We ran HSE06 on nickel interstitial migration in wurtzite gallium mononitride in P6_3mc (path: the lowest for long-range travel within one plane, charge +2) (remark: a rival form or path lies close; the supercell may bias an open shell's anisotropy; not checked against measurements) and found that its strain derivative of the migration barrier for biaxial strain in the (001) plane (tensile positive) is -55 meV/%, its minimum strain derivative of the migration barrier over orientations, uniaxial stress along [100] (tensile strain positive) is -29 meV/% and its largest (most positive) strain coefficient of the migration energy among orientations, under uniaxial tension along [100] is 3 meV/%.
We ran PBEsol on vacancy-assisted diffusion of substitutional bismuth on silicon sites in 4H-carborundum in P6_3mc (path: the lowest for long-range travel within one plane, charge -2) (remark: a rival form or path lies close; the supercell may bias an open shell's anisotropy; not checked against measurements) and found that its strain derivative of the migration barrier for biaxial strain in the (001) plane (tensile positive) is 40 meV/%, its minimum strain derivative of the migration barrier over orientations, uniaxial stress along [100] (tensile strain positive) is -69 meV/% and its largest (most positive) strain coefficient of the migration energy among orientations, under uniaxial tension along [100] is 174 meV/%.
When iron interstitial migration in indium gallium zinc oxide (InGaZnO4) in P2/m (with its cations ordered, path: the lowest for long-range travel along one line, charge +2) is calculated with PBEsol (remark: a rival form or path lies close; the supercell may bias an open shell's anisotropy; not checked against measurements), the strain derivative of the migration barrier for biaxial strain in the (001) plane (tensile positive) is -24 meV/% and the strain derivative of the migration barrier for uniaxial stress along [100] (tensile strain positive) is -36 meV/%.
When W migration by the interstitial mechanism in HfSiO4 in I41/amd (path: the lowest for long-range travel along one line, charge +2) is calculated with r2SCAN (remark: the supercell may bias an open shell's anisotropy; not checked against measurements), the strain derivative of the migration barrier for biaxial strain in the (001) plane (tensile positive) is -156 meV/%, the minimum strain derivative of the migration barrier over orientations, uniaxial stress along [100] (tensile strain positive) is -80 meV/% and the largest (most positive) strain coefficient of the migration energy among orientations, under uniaxial tension along [100] is -69 meV/%.
When Cr migration by the interstitial mechanism in HfO2 in Pca21 (path: the lowest for long-range travel along one line, charge +3) is calculated with HSE06 (remark: the supercell may bias an open shell's anisotropy; not checked against measurements), the strain derivative of the migration barrier for biaxial strain in the (001) plane (tensile positive) is 98 meV/% and the strain derivative of the migration barrier for uniaxial stress along [100] (tensile strain positive) is 83 meV/%.
When nickel interstitial migration in monoclinic gallium sesquioxide (path: the lowest for long-range travel along one line, charge +2) is calculated with PBEsol (remark: a rival form or path lies close; the supercell may bias an open shell's anisotropy; not checked against measurements), the strain derivative of the migration barrier for biaxial strain in the (001) plane (tensile positive) is -56 meV/% and the strain derivative of the migration barrier for uniaxial stress along [100] (tensile strain positive) is -34 meV/%.
When Mn migration by the interstitial mechanism in HfZrO4 in Pc (an ordered alloy, path: the lowest for long-range travel along one line, charge +3) is calculated with r2SCAN (remark: a rival form or path lies close; the supercell may bias an open shell's anisotropy; not checked against measurements), the strain derivative of the migration barrier for biaxial strain in the (001) plane (tensile positive) is -64 meV/% and the strain derivative of the migration barrier for uniaxial stress along [100] (tensile strain positive) is -62 meV/%.
We ran r2SCAN on vacancy-assisted diffusion of substitutional iron on lanthanum sites in hexagonal lanthanum sesquioxide in P-3m1 (path: the lowest for long-range travel within one plane, charge -3) (remark: a rival form or path lies close; the supercell may bias an open shell's anisotropy; not checked against measurements) and found that its strain derivative of the migration barrier for biaxial strain in the (001) plane (tensile positive) is 51 meV/%, its minimum strain derivative of the migration barrier over orientations, uniaxial stress along [100] (tensile strain positive) is -14 meV/% and its largest (most positive) strain coefficient of the migration energy among orientations, under uniaxial tension along [100] is 28 meV/%.
When vanadium interstitial migration in wurtzite aluminium nitride in P6_3mc (path: the lowest for long-range travel within one plane, charge +2) is calculated with HSE06 (remark: depends on the cell's size; a rival form or path lies close; the supercell may bias an open shell's anisotropy; not checked against measurements), the strain derivative of the migration barrier for biaxial strain in the (001) plane (tensile positive) is 104 meV/%, the minimum strain derivative of the migration barrier over orientations, uniaxial stress along [100] (tensile strain positive) is 27 meV/% and the largest (most positive) strain coefficient of the migration energy among orientations, under uniaxial tension along [100] is 42 meV/%.
When chromium interstitial migration in beta-trisilicon tetranitride in P6_3/m (path: the lowest for long-range travel along one line, charge +1) is calculated with HSE06 (remark: the supercell may bias an open shell's anisotropy; not checked against measurements), the strain derivative of the migration barrier for biaxial strain in the (001) plane (tensile positive) is -10 meV/% and the strain derivative of the migration barrier for uniaxial stress along [100] (tensile strain positive) is -3 meV/%.
We ran HSE06 on iron interstitial migration in bixbyite diindium trioxide (path: the lowest for long-range travel, charge +3) (remark: the supercell may bias an open shell's anisotropy; not checked against measurements) and found that its rate of change of the diffusion barrier with equibiaxial tensile strain in the (001) plane, lowest value over orientations is -155 meV/%, its rate of change of the diffusion barrier with equibiaxial tensile strain in the (001) plane, highest value over orientations is 6 meV/%, its minimum strain derivative of the migration barrier over orientations, uniaxial stress along [110] (tensile strain positive) is -99 meV/% and its largest (most positive) strain coefficient of the migration energy among orientations, under uniaxial tension along [110] is 85 meV/%.
When zirconium interstitial migration in alpha-quartz silicon(IV) oxide in P3_221 (path: the lowest for long-range travel along one line, charge +2) is calculated with HSE06 (remark: the supercell may bias an open shell's anisotropy; not checked against measurements), the strain derivative of the migration barrier for biaxial strain in the (001) plane (tensile positive) is -48 meV/%, the minimum strain derivative of the migration barrier over orientations, uniaxial stress along [100] (tensile strain positive) is -46 meV/% and the largest (most positive) strain coefficient of the migration energy among orientations, under uniaxial tension along [100] is 5 meV/%.
When carbon interstitial migration in rock-salt magnesium monoxide (path: the lowest for long-range travel, charge 0) is calculated with r2SCAN (remark: the supercell may bias an open shell's anisotropy; not checked against measurements), the rate of change of the diffusion barrier with equibiaxial tensile strain in the (001) plane, lowest value over orientations is -175 meV/%, the rate of change of the diffusion barrier with equibiaxial tensile strain in the (001) plane, highest value over orientations is 69 meV/%, the minimum strain derivative of the migration barrier over orientations, uniaxial stress along [110] (tensile strain positive) is -130 meV/% and the largest (most positive) strain coefficient of the migration energy among orientations, under uniaxial tension along [110] is 33 meV/%.
We ran PBEsol on copper interstitial migration in rhombohedral lanthanum aluminium oxide (path: the lowest for long-range travel, charge +2) (remark: rough, as the host's stress is far from linear; the supercell may bias an open shell's anisotropy; depends on the cell's size; not checked against measurements) and found that its strain derivative of the migration barrier for biaxial strain in the (001) plane (tensile positive) is -236 meV/%, its minimum strain derivative of the migration barrier over orientations, uniaxial stress along [100] (tensile strain positive) is -361 meV/% and its largest (most positive) strain coefficient of the migration energy among orientations, under uniaxial tension along [100] is 135 meV/%.